RPBE ΔSCF on r²SCAN+rVV10 geometries run on clean (110) surface of NiAl, surface Al atom (bonded to 6 Ni and 4 Al, and to Cl of the adsorbate; level with the adsorbate-free surface's top heavy atom; one of 4 alike) beside reacted Cl2 (split into 2 × Cl (on Al and Ni)), coverage = 1.08/nm2 (remark: its lab check passed, but had no case like this; other products may be lower) finished: Al 2p3/2 CLS relative to the substrate component = 0.17 eV
PBEsol ΔSCF on r²SCAN+rVV10 geometries run on bare Si(100) in the p(2×2) buckled-dimer reconstruction, Al atom (in C4H10Al; bonded to 2 C, and to 2 Si of the surface) of reacted AlEt3 (split into C4H10Al (on Si) and C2H5 (on Si)), coverage = 0.85/nm2 (remark: not checked against measurements; other products may be lower) finished: Al 2p3/2 core-level shift (CLS) referenced to Al with 3 bonded C neighbors in the isolated AlEt3 molecule = -1.73 eV
r²SCAN ΔSCF on r²SCAN+rVV10 geometries run on hydroxyl-terminated α-Al2O3(0001) at a bridging OH coverage of 15.3 nm⁻², Al atom (in CH3Al; bonded to C, and to 3 O of the surface) of the adsorbed product of the step O-H* + O-AlMe2* → (O)2AlMe* + CH4 (earlier: AlMe3 monomer binds at O-H and loses Me as CH4), coverage = 0.73/nm2 (remark: not checked against measurements; the product may have lower forms) finished: aluminum 2p3/2 core-electron binding energy shift (ΔCEBE) from Al bonded to 3 C in an isolated Al(CH₃)₃ molecule = -1.95 eV, initial-state part of the Al 2p3/2 shift (relative to Al bonded to 3 C in gaseous AlMe3) = -1.05 eV, final-state (screening) part of the Al 2p3/2 shift (relative to Al bonded to 3 C in gaseous AlMe3) = -0.90 eV
PBEsol ΔSCF on r²SCAN+rVV10 geometries run on clean (110) surface of RuAl, surface Al atom (bonded to 6 Ru and 3 Al, and to F of the adsorbate; level with the adsorbate-free surface's top heavy atom) beside reacted MoF6 (split into F5Mo (on Al and Ru) and F (on Al and Ru)), coverage = 1.00/nm2 (remark: its lab check passed, but had no case like this; other products may be lower) finished: Al 2p3/2 CLS relative to the substrate component = 0.63 eV
r²SCAN ΔSCF on r²SCAN+rVV10 geometries run on bare NiSi(010), in the setting Pnma, whose b is the shortest axis, Al atom (bonded to 3 C, and to 2 Ni of the surface) of intact adsorbed AlMe3, coverage 0.89 per nm² (remark: not checked against measurements; the thin slab distorts; the surface is metastable, as it has a lower form; at best metastable, as a reacted form is lower) finished: core-level Al 2p3/2 binding-energy shift (relative to Al bonded to 3 C in gaseous AlMe3, after adding the adsorbate-free surface's work function) = -1.73 eV, initial-state part of the Al 2p3/2 shift (relative to Al bonded to 3 C in gaseous AlMe3, after adding the adsorbate-free surface's work function) = 1.16 eV, final-state (screening) part of the Al 2p3/2 shift (relative to Al bonded to 3 C in gaseous AlMe3, after adding the adsorbate-free surface's work function) = -2.89 eV
PBEsol ΔSCF on r²SCAN+rVV10 geometries run on SiO2 (amorphous, Si-CH3 coverage 4.1 nm⁻²), Al atom (bonded to 2 C and Cl, and to O of the surface) of intact adsorbed AlMe2Cl, coverage = 0.69/nm2 (remark: not checked against measurements; one small patch, and a learned potential made the glass) finished: Al 2p3/2 core-electron binding energy shift (ΔCEBE) relative to Al attached to 2 C and Cl in an isolated (CH3)2AlCl molecule = -2.27 eV
r²SCAN ΔSCF on r²SCAN+rVV10 geometries run on clean (100) surface of MgO, Al atom (bonded to 3 C, and to O of the surface) of intact adsorbed AlMe3, coverage = 0.71/nm2 (remark: not checked against measurements) finished: aluminum 2p3/2 core-electron binding energy shift (ΔCEBE) from Al bonded to 3 C in an isolated Al(CH₃)₃ molecule = -2.46 eV, initial-state part of the Al 2p3/2 shift (relative to Al bonded to 3 C in gaseous AlMe3) = -1.22 eV, final-state (screening) part of the Al 2p3/2 shift (relative to Al bonded to 3 C in gaseous AlMe3) = -1.24 eV
HSE06 ΔSCF on r²SCAN+rVV10 geometries run on AlN (10-10) face with all top aluminum sites singly occupied by OH and all top nitrogen sites singly occupied by hydrogen, surface Al atom (bonded to 4 N; 2.6 Å below the surface's top heavy atom; one of 6 alike) (remark: its lab check passed, but had no case like this; the surface is metastable, as it has a lower form) finished: Al 2p3/2 CLS relative to the substrate component = 0.19 eV
PBEsol ΔSCF on r²SCAN+rVV10 geometries run on clean (111) surface of iridium, Al atom (in AlCl2; bonded to 2 Cl, and to 3 Ir of the surface) of the adsorbed product of the step AlCl3 → AlCl2* + Cl*, coverage = 0.98/nm2 (remark: not checked against measurements; the product may have lower forms) finished: EB(Al 2p3/2) + Φ(adsorbate-free surface) − EB(Al 2p3/2 of Al bonded to 3 Cl in gas-phase AlCl3) = -3.75 eV
RPBE ΔSCF on r²SCAN+rVV10 geometries run on bare Rh(111), Al atom (bonded to 3 Cl, and to 3 Rh of the surface) of intact adsorbed AlCl3, coverage 1.01 per nm² (remark: not checked against measurements; at best metastable, as a reacted form is lower) finished: EB(Al 2p3/2) + Φ(adsorbate-free surface) − EB(Al 2p3/2 of Al bonded to 3 Cl in gas-phase AlCl3) = -3.88 eV
r²SCAN ΔSCF on r²SCAN+rVV10 geometries run on clean (100) surface of TiN, Al atom (bonded to 3 C, and to N of the surface) of intact adsorbed AlMe3, coverage = 0.86/nm2 (remark: not checked against measurements) finished: core-level Al 2p3/2 binding-energy shift (relative to Al bonded to 3 C in gaseous AlMe3, after adding the adsorbate-free surface's work function) = -3.17 eV, initial-state part of the Al 2p3/2 shift (relative to Al bonded to 3 C in gaseous AlMe3, after adding the adsorbate-free surface's work function) = -0.75 eV, final-state (screening) part of the Al 2p3/2 shift (relative to Al bonded to 3 C in gaseous AlMe3, after adding the adsorbate-free surface's work function) = -2.42 eV